Simulation summary

Crystal & System & Method & Remark & Result \\
\hline
gas-phase abstraction from Si(OCH$_{3}$)$_{4}$ by NH$_{2}$ to form Si(OCH$_{2}$)(OCH$_{3}$)$_{3}$ and NH$_{3}$ & - & ωB97M-V//ωB97X-D3(BJ) & - & κ$_{Eckart}$ (highest TS, 100 °C) 7.9; κ$_{Eckart}$ (highest TS, 200 °C) 3.6; κ$_{Eckart}$ (highest TS, 300 °C) 2.4; κ$_{Eckart}$ (highest TS, 400 °C) 1.9 \\
gas-phase protolysis Sc(Me-amd)Cp2 + HCl → ScCp2Cl + HMe-amd & HMe-amd: N,N'-dimethylacetamidine, Me-amd: N,N'-dimethylacetamidinate & ωB97M-V//ωB97X-D3(BJ) & - & κ$_{Eckart}$ (highest TS, 100 °C) 1; κ$_{Eckart}$ (highest TS, 200 °C) 1; κ$_{Eckart}$ (highest TS, 300 °C) 1; κ$_{Eckart}$ (highest TS, 400 °C) 1 \\
homogeneous gas-phase protolytic reaction between GeCl$_{4}$ and HN(CH$_{3}$)$_{2}$ producing GeCl$_{3}$N(CH$_{3}$)$_{2}$ and HCl & - & ωB97M-V//ωB97X-D3(BJ) & - & κ$_{Eckart}$ (highest TS, 100 °C) 0.88; κ$_{Eckart}$ (highest TS, 200 °C) 0.90; κ$_{Eckart}$ (highest TS, 300 °C) 0.91; κ$_{Eckart}$ (highest TS, 400 °C) 0.92 \\
formation of Al(N(CH$_{3}$)$_{2}$)2(SiH$_{3}$) and SiH$_{3}$N(CH$_{3}$)$_{2}$ from Al(N(CH$_{3}$)$_{2}$)3 and Si$_{2}$H$_{6}$ in the gas phase & - & ωB97M-V//ωB97X-D3(BJ) & - & κ$_{Eckart}$ (highest TS, 100 °C) 1; κ$_{Eckart}$ (highest TS, 200 °C) 1; κ$_{Eckart}$ (highest TS, 300 °C) 1; κ$_{Eckart}$ (highest TS, 400 °C) 1 \\
gas-phase oxidative addition Ir(EtCp)(CO) + CH3OH → IrH(CH3O)(EtCp)(CO) & - & ωB97M-V//ωB97X-D3(BJ) & - & Eckart transmission coefficient at 100 °C for the highest-energy transition state of the singlet path 1; Eckart transmission coefficient at 200 °C for the highest-energy transition state of the singlet path 1; Eckart transmission coefficient at 300 °C for the highest-energy transition state of the singlet path 1; Eckart transmission coefficient at 400 °C for the highest-energy transition state of the singlet path 1 \\
vapor-phase protonolysis of Rh(Me-amd)(CO)$_{2}$ with N$_{2}$H$_{4}$, releasing N,N'-dimethylacetamidine (HMe-amd) and leaving Rh(NH$_{2}$NH)(CO)$_{2}$ & HMe-amd: N,N'-dimethylacetamidine, Me-amd: N,N'-dimethylacetamidinate & ωB97M-V//ωB97X-D3(BJ) & - & κ$_{Eckart}$ (highest TS, 100 °C) 1; κ$_{Eckart}$ (highest TS, 200 °C) 1; κ$_{Eckart}$ (highest TS, 300 °C) 1; κ$_{Eckart}$ (highest TS, 400 °C) 1 \\
the gas-phase ligand exchange TaI5 + TiCl4 → TaClI4 + TiCl3I & - & ωB97M-V//ωB97X-D3(BJ) & - & κ$_{Eckart}$ (highest TS, 100 °C) 1; κ$_{Eckart}$ (highest TS, 200 °C) 1; κ$_{Eckart}$ (highest TS, 300 °C) 1; κ$_{Eckart}$ (highest TS, 400 °C) 1 \\
gas-phase reaction MoH2Cp2 + Si(OOH)(OSiH3)3 → MoH(OOSi(OSiH3)3)Cp2 + H2 & second reactant: a molecular model of a hydroperoxide; surface modeled: silica & ωB97M-V//ωB97X-D3(BJ) & another of the model's groups binds in the highest saddle, which may lie too low & κ$_{Eckart}$ (highest TS, 100 °C) 1.2; κ$_{Eckart}$ (highest TS, 200 °C) 1.1; κ$_{Eckart}$ (highest TS, 300 °C) 1.1; κ$_{Eckart}$ (highest TS, 400 °C) 1.1 \\
gas-phase ligand exchange Cu(P(CH3)3)(acac) + BH3 → CuH(P(CH3)3) + BH2OC(CH3)(CHC(CH3)(O)) & acac: acetylacetonate & ωB97M-V//ωB97X-D3(BJ) & - & κ$_{Eckart}$ (highest TS, 100 °C) 1; κ$_{Eckart}$ (highest TS, 200 °C) 1; κ$_{Eckart}$ (highest TS, 300 °C) 1; κ$_{Eckart}$ (highest TS, 400 °C) 1 \\
homogeneous gas-phase protolytic reaction between Al(CH$_{3}$)F$_{2}$ and HF producing AlF$_{3}$ and CH$_{4}$ & - & ωB97M-V//ωB97X-D3(BJ) & - & κ$_{Eckart}$ (highest TS, 100 °C) 1; κ$_{Eckart}$ (highest TS, 200 °C) 1; κ$_{Eckart}$ (highest TS, 300 °C) 1; κ$_{Eckart}$ (highest TS, 400 °C) 1 \\
gas-phase protolysis of the Ru–Cp bond in Ru(C2H5)Cp(CO)2 by CH$_{3}$CH$_{2}$OH, giving Ru(CH$_{3}$CH$_{2}$O)(C$_{2}$H$_{5}$)(CO)$_{2}$ + CpH & - & ωB97M-V//ωB97X-D3(BJ) & - & κ$_{Eckart}$ (highest TS, 100 °C) 1; κ$_{Eckart}$ (highest TS, 200 °C) 1; κ$_{Eckart}$ (highest TS, 300 °C) 1; κ$_{Eckart}$ (highest TS, 400 °C) 1 \\
homogeneous gas-phase protolytic reaction between SiHCl$_{2}$I and HI producing SiCl$_{2}$I$_{2}$ and H$_{2}$ & - & ωB97M-V//ωB97X-D3(BJ) & - & κ$_{Eckart}$ (highest TS, 100 °C) 1.7; κ$_{Eckart}$ (highest TS, 200 °C) 1.4; κ$_{Eckart}$ (highest TS, 300 °C) 1.2; κ$_{Eckart}$ (highest TS, 400 °C) 1.2 \\